Simulation summary

Ru3Al2Sn in P-3m1 (on the lattice of Fe3Al2Sn) was studied in HSE06 (remark: without LO-TO splitting), where its ω_max(Γ) equals 304 1/cm.
Within r²SCAN, Co2Pt2CuAl in P4mm (remark: without LO-TO splitting) is found to have an ω_max(Γ) of 309 1/cm.
Within LDA, antiperovskite Y3TlC in Pm-3m (remark: without LO-TO splitting) is found to have an ω_max(Γ) of 313 1/cm.
Y2SnS4 in C2/m was studied in PBEsol (remark: without LO-TO splitting), where its ω_max(Γ) equals 290 1/cm.
Within r²SCAN, MgBeGe2P4 in I-4 ((110)-plane biaxial strain: +2%) (remark: without LO-TO splitting) is found to have an ω_max(Γ) of 499 1/cm.
Within PET-OMat-S (machine-learned potential), Sn4PbS2Se3 in Imm2 (remark: without LO-TO splitting) is found to have an ω_max(Γ) of 191 1/cm.
TiNbVBi in I4/mmm ((100)-plane biaxial strain: +1%) was studied in PET-OMAD-S (machine-learned potential) (remark: without LO-TO splitting), where its ω_max(Γ) equals 235 1/cm.
CdZn2Se2Te in Cmc21 was studied in PBEsol (remark: without LO-TO splitting), where its ω_max(Γ) equals 215 1/cm.
HgBe3S2Te2 in P3m1 was studied in SevenNet-l3i5 (machine-learned potential) (remark: doubtful: it relaxed to a cell whose proportions differ from the given one's by over 8%; without LO-TO splitting), where its ω_max(Γ) equals 727 1/cm.
Within HSEsol, Ta2PtPd in Cmmm ((001)-plane biaxial strain: +0.5%) (remark: without LO-TO splitting) is found to have an ω_max(Γ) of 210 1/cm.
Ag5Cu3 in P4/mmm was studied in r²SCAN (remark: without LO-TO splitting), where its ω_max(Γ) equals 221 1/cm.
NbRuRhGa in F-43m was studied in PET-OMat-S (machine-learned potential) (remark: without LO-TO splitting), where its ω_max(Γ) equals 177 1/cm.